## ordered Ba0.5Sr0.5Hf0.5Zr0.5O3 (Pmmm)
DFT (PBEsol) results
enthalpy of formation: -3.38 eV/atom